{"compound": "first intermediate of Si-N bond cleavage by H3PO4 in the silicon nitride cluster model Si(NH2)F2-N(SiH3)2 in water", "system": "3 further explicit waters, etchant at 1 mol/L, associative path; at this point: adduct", "method": "B3LYP-D4/C-PCM", "angle between the new bond and the bond to the leaving group [degrees]": 88}